First-principles data

[rev-vdW-DF2] YRu₂Si₂ (I4/mmm, no. 139), (100) surface plane, film 8.3 angstroms in thickness (remark: doubtful: the average over energy may be far from the value at the Fermi level itself, and can even change the other way): density of states within about 0.2 eV of the Fermi level = 0.753 states/eV per atom
[rev-vdW-DF2] AlSb (I-4m2), (100) surface, 16.3 Å film: work function = 4.2 eV; vs experimental value: AlSb (zincblende, F-43m): work function 4.86 eV
[GGA-PBEsol] Ti2TaRuO8 (Immm) (remark: doubtful): density of states within about 0.4 eV of the Fermi level = 0.314 states/eV per atom, spin polarisation near the Fermi level = -39.55 %
[GGA-PBEsol] Ir₂Cu (I4/mcm, no. 140): density of states within about 0.2 eV of the Fermi level = 1.417 states/eV per atom
[GGA-PBEsol] AlIn2GaN4 (Cm) (remark: doubtful: it includes the strain energy of another functional's geometry): energy of mixing from In3GaN4 and Al3GaN4 in the Cm structure = 35.04 meV/atom
[RPBE] AlNbN₂Br₂ (Pm, no. 6), atomically thin sheet, 2L: computed smallest direct gap = 1.826 eV
[LDA] ordered Sn₀.₃₇₅Si₀.₁₂₅Ge₀.₅ (Fmm2, no. 42): volume = 25 Å³ per atom
[SevenNet-0 (machine-learned potential)] Pt₂CuAl₆ (I4/mmm, no. 139): volume = 17 Å³ per atom
[GGA-PBE] Hf₄Te₃SO₂₀ (Pm, no. 6): electron effective mass = 0.89 electron masses
[rev-vdW-DF2] NbSnS₂Se₂ (Cm, no. 8): volume = 24 Å³ per atom
[GGA-PBE] HfMoP₂ (Imm2, no. 44), (010) surface plane, film 5.1 angstroms in thickness: density of states within about 0.2 eV of the Fermi level = 0.702 states/eV per atom
[HSE06] ordered ScIn₀.₅Ga₀.₅O₃ (P-3m1, no. 164), neutral missing oxygen atom (next to 3 Ga and 1 Sc), simulation box of 30 atoms: computed widest gap near the Fermi level = 2.568 eV, computed gap between filled and empty levels = 2.568 eV
[r²SCAN] AlB2-type ZrB₂: density of states within about 0.2 eV of the Fermi level = 0.102 states/eV per atom
[GGA-PBEsol] ordered Hg₀.₅Zn₀.₅Se₀.₅Te₀.₅ (P3m1, no. 156): elastic constant C44 = 15.19 GPa, Poisson's ratio (Hill average) = 0.341, longitudinal speed of sound in a polycrystal = 3.292 km/s, transverse speed of sound in a polycrystal = 1.618 km/s, elastic Debye temperature = 177.6 K
[PET-OMAD-S (machine-learned potential)] Ti₂TaW₃ (P3m1, no. 156), (11-20) surface plane, film 6.7 angstroms in thickness: surface energy = 2.7 J/m²
[GGA-PBEsol] ordered Cd₀.₂₅Zn₀.₇₅O (P3m1, no. 156), (11-20) surface plane, film 8.2 angstroms in thickness: ionization energy = 5.9 eV
[GGA-PBEsol] ReWMoO9 (P3m1): volume = 14 Å³ per atom
[MS2] SrGa2H2 (P-3m1), (11-20) surface, 8.9 Å film (remark: doubtful: it includes the strain energy of another functional's geometry): surface energy = 1.1 J/m²
[r²SCAN] cubic ScN: formation energy = -2.2 eV per atom; vs experimental value: formation enthalpy -75 kcal/mol, or -1.63 eV/atom (298 K)
[GGA-PBE] Ag₂AuSn (P3m1, no. 156), cadmium at the silver position (next to 9 Ag and 3 Sn), 25% Cd doping: density of states within about 0.4 eV of the Fermi level = 0.326 states/eV per atom
[GGA-PBE] low cristobalite (SiO₂), (001) surface plane, film 12.4 angstroms in thickness: ionization energy = 8.1 eV; vs experimental value: SiO2 (amorphous): ionisation energy 9.4 eV
[AM05] Ta (Im-3m), (001) surface, 21.3 Å film (remark: doubtful: it includes the strain energy of another functional's geometry): surface energy = 2.7 J/m²; vs experimental value: Ta (Im-3m): mean surface energy 2.5 J/m² (solid at melting point)
[GGA-PBEsol] beta-PtI₂, (001) surface plane, film 6.8 angstroms in thickness: electron affinity = 5.2 eV
[PBE+D3(BJ)] chalcopyrite CuInSe2 (I-42d), (110) surface, 12.2 Å film (remark: doubtful: it includes the strain energy of another functional's geometry): surface energy = 0.6 J/m²
[SevenNet-l3i5 (machine-learned potential)] Hg₃Zn₃S₅Se (P3m1, no. 156), gallium at the zinc position (site 3 of 3), 1 of 9 replaced: substitution energy = 0.4 eV
[PET-OMAD-S+D3(BJ) (machine-learned potential)] ordered Sr₀.₅Ca₀.₅TiO₃ (I-42m, no. 121), (100) surface plane, film 10.8 angstroms in thickness: surface energy = 1.5 J/m²
[GGA-PBEsol] La₂TaSbO₈ (Cm, no. 8): formation energy = -2.8 eV per atom
[GGA-PBEsol] Hf2CN (R-3m), neutral C-on-N antisite, 28-atom cell: mean outward shift of the defect site's first shell of neighbours = -0.010 Å, largest shift of a host atom = 0.013 Å
[r2SCAN+D3(BJ)-ATM] Y₂Te₂Se, antimony at the tellurium position in a sheet, 1 of 14 replaced (remark: doubtful): net spin moment of the cell = 1 μB, largest spin moment on one atom = 0.285 μB
[r2SCAN+rVV10] Co₂NiSi₆ (P-3m1, no. 164), (11-20) surface plane, film 5.6 angstroms in thickness: density of states within about 0.2 eV of the Fermi level = 0.490 states/eV per atom
[GGA-PBEsol] D022 NbAl₃, (100) surface plane, film 3.8 angstroms in thickness: mean distance to the nearest neighbour = 2.640 Å, distance between the film's outermost nuclei = 1.861 Å, shortest distance between two atoms = 2.610 Å
[GGA-PBEsol] K₃NdP₂O₈ (P2₁/m, no. 11), neutral missing oxygen atom (site 6 of 6), simulation box of 28 atoms: net spin moment of the cell = 6 μB, largest spin moment on one atom = 2.844 μB